First-principles data

Compound & System & Method & Remark & Result \\
\hline
amorphous 3:1:2 indium-gallium-zinc oxide & In atom (bonded to 5 O; 3.55 Å from the defect) at an O vacancy holding one H (charge +1; as H on metal; the missing O was bonded to 2 In and 2 Zn; nearest metals Zn at 1.9 Å, In at 2.1 Å, In at 2.9 Å, Zn at 3.1 Å and Ga at 3.1 Å) & HSE06 on r2SCAN geometries & such values missed their lab check, which had only other elements; a learned potential made the glass & ¹¹⁵In quadrupolar coupling constant C_Q 188 MHz \\
a-InGaZnO$_{4}$ cooled at a rate of 270 × 10¹² K/s & In atom (bonded to 6 O; 3.61 Å from the defect) at interstitial H (charge -1; as H on metal; nearest metals In at 1.8 Å, In at 1.9 Å, In at 2.6 Å, Zn at 3.2 Å and In at 3.6 Å) & LAK on r2SCAN geometries & such values missed their lab check, which had only other elements; a learned potential made the glass; usually not the lowest form at this charge & ¹¹⁵In quadrupolar coupling constant C_Q -92 MHz \\
a-InGaO (In:Ga = 3:1) & In atom (bonded to 5 O at 2.03 to 2.24 Å), defect-free, quenched sample 2 & r2SCAN with semicore states & such values missed their lab check, which had only other elements; a learned potential made the glass & ¹¹⁵In quadrupolar coupling constant C_Q 499 MHz \\
amorphous 4:2:3 indium-gallium-zinc oxide & In atom (bonded to 6 O at 2.10 to 2.36 Å), defect-free, quenched sample 4 & HSE06 on r2SCAN geometries & such values missed their lab check, which had only other elements; a learned potential made the glass & ¹¹⁵In quadrupolar coupling constant C_Q 220 MHz \\
amorphous 4:1:1 indium-gallium-zinc oxide & In atom (bonded to 5 O; 3.35 Å from the defect) at interstitial H (charge -1; as a hydroxyl; nearest metals In at 2.3 Å, Zn at 2.4 Å, In at 2.6 Å, In at 2.7 Å and In at 3.4 Å) & LAK on r2SCAN geometries & such values missed their lab check, which had only other elements; a learned potential made the glass; it may ionize in a larger cell; metals trap two of the electrons, and in HSE06 such forms are almost never as stable as charge +1; includes a lasting rearrangement of the glass & ¹¹⁵In quadrupolar coupling constant C_Q 430 MHz \\
amorphous 3:1:1 indium-gallium-zinc oxide & In atom (bonded to 6 O; 3.68 Å from the defect) at interstitial H (charge -1; as a hydroxyl; nearest metals In at 2.5 Å, In at 2.6 Å, In at 2.7 Å, Zn at 2.8 Å and In at 2.8 Å) & r²SCAN & such values missed their lab check, which had only other elements; a learned potential made the glass; metals trap two of the electrons, and in HSE06 such forms are almost never as stable as charge +1; includes a lasting rearrangement of the glass & ¹¹⁵In quadrupolar coupling constant C_Q 95 MHz; asymmetry parameter η of the electric field gradient tensor 0.85 \\
amorphous In$_{2}$O$_{3}$ & In atom (bonded to 5 O; to 6 O without the defect; 2.54 Å from the defect) at an O vacancy (charge 0; the missing O was bonded to 4 In; nearest metals In at 1.6 Å, In at 1.8 Å, In at 2.2 Å, In at 2.5 Å and In at 3.6 Å) & LAK on r2SCAN geometries & such values missed their lab check, which had only other elements; a learned potential made the glass & ¹¹⁵In quadrupolar coupling constant C_Q 236 MHz \\
a-InGaO (In:Ga = 1:1) & In atom (bonded to 5 O; to 6 O without the defect; 3.95 Å from the defect) at interstitial H (charge -1; as a hydroxyl; nearest metals Ga at 2.4 Å, Ga at 2.4 Å, Ga at 2.6 Å, In at 2.9 Å and In at 3.1 Å) & r²SCAN & such values missed their lab check, which had only other elements; a learned potential made the glass; it may ionize in a larger cell; metals trap two of the electrons, and in HSE06 such forms are almost never as stable as charge +1; includes a lasting rearrangement of the glass & ¹¹⁵In quadrupolar coupling constant C_Q -301 MHz; asymmetry parameter η of the electric field gradient tensor 0.12 \\